Calculated properties

orthorhombic Al1 In5 Sb6 (Pmm2), neutral interstitial oxygen (O<sub>i</sub>), 24-atom host supercell, chemical potentials taken from the elemental phases by PBE+D3 (remark: doubtful: it includes the strain energy of another functional's geometry) -> E<sub>f</sub> -1.76 eV